We ran r2SCAN+rVV10 on a free-standing (111) film of 5 cation layers cut from polar orthorhombic (Pca21) ZrO2 (polar axis c, with 2 × (O replaced by 2 F) on each face per 46 Å² cell) (remark: not checked against measurements; it may have no barrier to the lower form; only metastable) and found that its average bond length d_avg in cation layer 1 counted from the face on the positive side of the polarization is 2.085 Å, its average bond length d_avg in cation layer 2 counted from the face on the positive side of the polarization is 2.127 Å, its average bond length d_avg in cation layer 3 counted from the face on the positive side of the polarization is 2.132 Å, its average bond length d_avg in cation layer 4 counted from the face on the positive side of the polarization is 2.132 Å and its average bond length d_avg in cation layer 5 counted from the face on the positive side of the polarization is 2.099 Å. When the reaction O(surface) + H2S(g) → S(surface) + H2O(g) on initially bare (1̄11) surface of monoclinic HfO₂ with sulfur replacing 10.7 oxygen atoms per square nanometer (1.31 nm² supercell) is calculated with (RPA+rSE)@PBEsol//r2SCAN+rVV10 (remark: not checked against measurements; a rebuilt layer, which a real surface needn't reach; rSE may overbind here), the mean ΔE_rxn from zero up to this coverage is 0.67 eV. We ran DLPNO-CCSD(T)/CBS//B3LYP-D4 plus ωB97M-V/SMD solvation on the [B(OH)₂F-F]⁻ + OH⁻ reaction (B–F bond cleavage, aqueous) (dissociative mechanism, 3 additional explicit waters, etchant concentration 1 mol/L) (remark: this method missed its lab check; continuum solvation is poor at so high a charge) and found that its Gibbs free energy barrier at 25 °C (largest rise from the reactants or any preceding minimum) is 84.5 kJ mol⁻¹ and its log10(k_Eyring/s⁻¹) per bond at 25 °C with 1 mol/L etchant is -2.0. We ran PBE0-D3(BJ)//ωB97X-D3(BJ) on the gas-phase dissociation GaCl3(thf) → GaCl2(thf) + Cl (thf: tetrahydrofuran) (remark: not checked against measurements) and found that its ΔE_diss(0 K) is 4.41 eV. We ran r2SCAN+rVV10 on one Ne atom in amorphous hydrogenated silicon carbonitride (a-SiCN:H) containing 39 at.% hydrogen (Si₃₆N₂₂C₂₈H₅₄ model) (saddle point at a single cell's diffusion bottleneck, whose center is 1.96 Å from the closest atom of the guest-free glass, closest contact d(Ne–H) = 2.19 Å) (remark: the glass is a bond-switching model) and found that its highest harmonic frequency from the guest-only partial Hessian is 180 cm-1 and its rigid-host harmonic frequency ω of guest mode 2 (in descending order of frequency) is 120 cm-1. When an In atom (bonded to 5 O; 3.65 Å from the defect) at interstitial H (charge -1; as a hydroxyl; nearest metals In at 2.4 Å, Zn at 2.5 Å, In at 2.5 Å, In at 2.8 Å and In at 2.9 Å) in a-InGaZnO (In:Ga:Zn = 4:1:1) is calculated with r²SCAN (remark: not checked against measurements; a learned potential made the glass; metals trap two of the electrons, and in HSE06 such forms are almost never as stable as charge +1; includes a lasting rearrangement of the glass; without the cell's charged background, about 0.2 eV higher per unit of positive charge; with the core hole its sign may differ), the initial-state chemical shift of the In 1s binding energy from its mean in the defect-free film is -0.04 eV and the initial-state In 1s core-level shift (CLS) from the same atom's binding energy in the pristine structure is 0.00 eV. We ran rev-vdW-DF2 on the reaction Cu(hfac)(vtms)* → Cu(CF3C(O)CC(CF3)O)(vtms)* + H* on Al-terminated θ-CuAl2(001) precovered with 15.9 Al per nm² (1.83 nm² cell, hfac: hexafluoroacetylacetonate, vtms: vinyltrimethylsilane, SiC5H12) (remark: this method missed its lab check on clean surfaces' barriers; the barrier may be far too high, as the path may not begin at the reactant's lowest pose; the clean surface was searched harder than the layer) and found that its transition-state destabilization relative to the clean surface, both energies referenced to the gas (positive = less stable) is 1.34 eV. When a C atom (bonded to H and 2 O, and to Ni of the surface) of intact adsorbed HCOOH on clean (110)-oriented NiAl surface (at a coverage of 1.08/nm²) is calculated with RPBE ΔSCF on r2SCAN+rVV10 geometries (remark: not checked against measurements), the vacuum-referenced C 1s BE shift (WF of the adsorbate-free surface added) from C coordinated to H and 2 O in HCOOH vapor is -4.71 eV. We ran vdW-DF2 on ZrCp(NMe2)3 adsorbed on bare Ir(111) (not dissociated, surface concentration 0.98E14 cm-2) (remark: the same calculation in r2SCAN+rVV10 missed its lab check; at best metastable, as a reacted form is lower in r2SCAN+rVV10) and found that its adsorption energy E_ads (negative = exothermic) is -1.34 eV. When an ordered monolayer of the carboxylic acid C11H5F17O2 (R-COOH → RCOO* + ½ H2, R = 1H,1H,2H,2H-perfluorodecyl) on unfunctionalized TiN(100) is calculated with r2SCAN+rVV10 on rev-vdW-DF2 geometries (remark: not checked against measurements; a small difference, which magnifies errors), the energy change per molecule added on taking the packing density from 2.80 to 3.20 per nm² (negative if energy is released) is -3.7 eV and the energy change per molecule added on taking the packing density from 3.20 to 3.74 per nm² (negative if energy is released) is -3.6 eV. When a substitutional nitrogen impurity (N_O) in an amorphous oxide of In and Ga in the atomic ratio 1:1 (O site, d(Ga–O) = 1.84, 1.84 Å and d(In–O) = 2.18 Å in the defect-free cell) is calculated with HSE06 (relaxed in HSE06) (remark: a learned potential made the glass; not checked against measurements, and a related check on crystals missed; one site in one model), the energy of reaction of ½N₂ with the oxygen vacancy of charge 0 to give a filled site of charge -1 (Fermi level at the bottom of the conduction band, negative if energetically favourable) is 0.11 eV and the energy of reaction of ½N₂ with the oxygen vacancy of charge +2 to give a filled site of charge -1 (Fermi level at the bottom of the conduction band, negative if energetically favourable) is 0.33 eV. We ran r²SCAN on an In atom (bonded to 5 O at 2.02 to 2.27 Å) (the lower in coupling of 2 such) in a-InGaZnO (In:Ga:Zn = 2:2:1) (pristine, quenched model 4) (remark: such values missed their lab check, which had only other elements; a learned potential made the glass) and found that its ¹¹⁵In NQCC (C_Q) is 153 MHz and its quadrupolar asymmetry parameter η_Q is 0.48. We ran ωB97M-V without VV10//ωB97X-D3(BJ) on gaseous W(O)H2 (name: dihydridooxotungsten) (remark: not checked against measurements) and found that its average static electronic dipole polarizability is 7.11 Å³. When C at the Ru(0001)/Ta-terminated WC-type TaN(0001) coincidence interface (one impurity atom per 1.01 nm², near-coincidence match of 16:13 surface cells, in-plane rotation 13.9°, misfit accommodated by straining TaN 2.2% and 2.2%) is calculated with GGA-PBEsol (remark: the same calculation in r2SCAN missed its lab check; an idealized interface, with no sites tried inside the TaN; the conductor would break within itself first), the change in ideal work of separation per segregant atom, Rice-Wang thermodynamic model, segregant on the Ru fracture surface (negative if embrittling) is 0.66 eV. When the first transition state in the aqueous cleavage of the Si-Cl bond of Si(OH)3-Cl by acid hydrolysis with H3O⁺ (3 further explicit waters, etchant at 1 mol/L, associative path; at this point: Si-O forms) is calculated with ωB97M-V/SMD//B3LYP-D4, the Si-Cl Wiberg bond order (bond to the leaving group) is 0.76, the IAO partial charge of the central Si is 1.77 e, the intrinsic atomic orbital (IAO) charge of the departing chlorine is -0.43 e and the Wiberg bond index of the forming Si–O bond is 0.20. We ran scalar-relativistic ωB97M-V on the Al–Br pair (neutral atoms, isolated) (CM-frame energies, classical scattering off the repulsive wall of the lowest electronic state found) (remark: not checked against measurements) and found that its cross section for momentum transfer at an energy of 100 eV is 3.51 Å², its cross section for momentum transfer at an energy of 300 eV is 1.97 Å², its cross section for momentum transfer at an energy of 1000 eV is 0.977 Å² and its cross section for momentum transfer at an energy of 3000 eV is 0.446 Å².